First-principles data

BaFe2Sb2 in I4/mmm was studied in r²SCAN, where its largest local moment equals 3.04 μ_B, its saturation magnetization equals 0.00 T, its absolute spin polarisation at the Fermi level equals 0.00 % and its magnetic energy difference ΔE = E_other − E_FM (lowest-energy other order) equals -234 meV per magnetic atom. BiRuF6 in R-3 was studied in r²SCAN, where its density ρ equals 5.83 g/cc, its decomposition energy ΔE_d (compound minus competing phases) equals 69 meV per atom and its cohesive energy (E_coh) equals 3.90 eV/atom. Within r²SCAN, MnFeCoSi in P42/mmc is found to have a computed E_gap of 0.0 eV. Ni2PdSb in I4/mmm was studied in r²SCAN, where its magnetic moment equals 0.0 μ_B/atom. Within r²SCAN, Li4MgZn12Al12 in I-43m is found to have an E_form of -0.1 eV/atom. Within r²SCAN, KAu8Ga14 in P-3m1 is found to have a magnetic moment of 0.0 μ_B/atom. Within PBE0, RbTlEr4Ta2W4O24 in P2 is found to have a high-frequency dielectric constant of 3.94, a min. optical phonon freq. (Γ point) of 32 1/cm and a highest zone-centre phonon wavenumber with the longitudinal-optical (LO) correction of 1008 1/cm. Ba3AgHgSb3 in P-6 was studied in r²SCAN, where its density ρ equals 6.26 g/cc, its decomposition energy ΔE_d (compound minus competing phases) equals 36 meV per atom and its cohesive energy (E_coh) equals 3.10 eV/atom.